Calculated properties

Task: estimate the DD-PBE0 on HSE06 geometries result for a carbon-site vacancy in zinc-blende SiC (3C polytype, charge +1, spin 1/2, about Cs symmetry, nucleus: C with 4 Si at 1.86 to 1.89 Å, 1.86 Å from the atom with the most spin, mean of 4 alike).
Answer: isotropic ¹³C hyperfine coupling constant 16.0 MHz, ¹³C anisotropic hyperfine parameter b (A∥ = a + 2b) 3.09 MHz and Voronoi spin population of the atom 0.031 electrons